Simulation summary

formula; symmetry; functional; electronic DOS at the Fermi energy [per eV per atom]
La2Cu4Zn3In; #115; r2SCAN meta-GGA; 0.60
Ta2Fe; I4/mmm; r2SCAN meta-GGA; 0.39
Zr2SiSb3; #115; r2SCAN meta-GGA; 0.27
V4MoFe; P4/mmm; r2SCAN meta-GGA; 0.61
NaEuPd2Sn4; #38; r2SCAN meta-GGA; 0.43
Ca3Ag8Ga3; #71; r2SCAN meta-GGA; 0.45
Sc2NiPt2Zn; #72; r2SCAN meta-GGA; 0.37
La2Ni2Al3; #12; r2SCAN meta-GGA; 0.69
Mg3InBi; #63; r2SCAN+rVV10; 0.31
Hf3Nb2Sn3; #193; r2SCAN meta-GGA; 0.66
Pd3BiP; #74; r2SCAN meta-GGA; 0.35
Mg2GaSn2; #36; r2SCAN meta-GGA; 0.33
BaCu2In; #194; r2SCAN meta-GGA; 0.55
NiCuAs6; #12; r2SCAN meta-GGA; 0.48
CaAg4Al8Si; P4mm; r2SCAN meta-GGA; 0.27
La4Ni2Al5; P2/m; r2SCAN meta-GGA; 0.71
La2PtAg; P4/mmm; r2SCAN meta-GGA; 1.01
YGa2Ge2; #164; r2SCAN meta-GGA; 0.25
ZrRhGa5; #123; r2SCAN meta-GGA; 0.31
Mg3Zn2In; #65; r2SCAN meta-GGA; 0.34
Li3Ni3Sn2; #160; r2SCAN meta-GGA; 0.42
Ag6SbBr12; R-3; r2SCAN+rVV10; 0.36
Sc3OsC4; #71; r2SCAN meta-GGA; 0.28
La4AgIn3; P4/mmm; r2SCAN meta-GGA; 0.71
PtCu4Si; #12; r2SCAN meta-GGA; 0.33
CaRh3Ge6; #63; r2SCAN meta-GGA; 0.32
Rh6GaAl5; #65; r2SCAN meta-GGA; 0.24
Sr3MgRh2O9; #164; r2SCAN meta-GGA; 0.21
La3RuSn; #2; r2SCAN meta-GGA; 0.75
Nb14VGa; #123; r2SCAN meta-GGA; 1.26
TbPtSn; #62; r2SCAN meta-GGA; 0.44
Ti5RhIr6; #71; r2SCAN meta-GGA; 0.46